First-principles data

r²SCAN+rVV10 gives a single indium adatom on a bare InAs(110) surface a shortest distance to an As atom at the most stable adsorption site of 3.04 Å, a had at the global-minimum site (zero at the clean surface's outermost atom) of 1.19 Å, a Bader charge at the most stable site of 0.41 e and an adatom spin moment magnitude (Hirshfeld) at the preferred adsorption site of 0.32 μB.